## Ba2CaTeO6 [Fm-3m]
DFT (r2SCAN) results
net magnetic moment μ: 0.00 μ_B/atom

## HfPd2Pt6 [P63/mcm, No. 193]
DFT (r2SCAN) results
compression modulus: 240 GPa

## V6O11F [Amm2]
DFT (r2SCAN) results
ρ: 4.65 g/cm3
energy above the lowest-energy combination of other phases: -5 meV/atom
E_coh: 6.05 eV per atom
density of states at the Fermi level: 0.22 per eV per atom

## V2B2C [R-3m, No. 166]
DFT (r2SCAN) results
ρ: 5.41 g/cm3
energy above the lowest-energy combination of other phases: 103 meV/atom
E_coh: 6.50 eV per atom
density of states at the Fermi level: 0.48 per eV per atom

## Cs8NaLi3Ge12As4 [R3, No. 146]
DFT (r2SCAN) results
cell volume per atom: 32.6 Å³ per atom

## CaPd2Sn [P63/mmc]
DFT (r2SCAN) results
formation energy per atom: -0.75 eV per atom

## LaSn4Te2 [P-3m1, No. 164], (0001) surface
DFT (r2SCAN) results
work function Φ: 6.22 eV

## tI32-BaGe3
r2SCAN+rVV10 results
elongation of the crystal's equilibrium form: 1.24
equilibrium morphology flatness: 1
largest {hkl} Wulff area fraction: 36 %
area-averaged γ of the equilibrium crystal shape (ECS): 0.71 J/m²
formation energy E_f of 5 nm NPs: -0.235 eV per atom
equilibrium morphology sphericity: 0.97

## Cu6AuO8 [Immm, No. 71], (0 1 1) surface, slab: large
DFT (r2SCAN) results
H2O adsorption energy (r2SCAN): -1.35 eV
NH3 adsorption energy (r2SCAN): -1.54 eV

## GeSi7 [P-43m, No. 215]
r2SCAN+rVV10 results
net magnetic moment μ: 0.00 μ_B/atom

## KBa2SrRu2O9 [P63/mmc, No. 194]
DFT (r2SCAN) results
net magnetic moment μ: 0.00 μ_B/atom

## La5Sc [Cmcm, No. 63], (0 3 1) surface
DFT (r2SCAN) results
remark: on (031), next to La and Sc
DFT-r2SCAN energy of side-by-side CH4 dissociation products: -1.23 eV